First-principles data

O vacancy with added H near the amorphous SiO2/amorphous InGaZnO4 interface (model 2), depth in a-InGaZnO4 = 0.5 Å, relative to interface 2 | HISS (remark: one site in one model; shallow levels aren't counted; the passivant doesn't stay bonded at the defect; includes a wider rearrangement of the stack) | stable charge state at the VBM of amorphous InGaZnO4: 3 e | charge state of lowest formation energy at the conduction band minimum of amorphous InGaZnO4: 1 e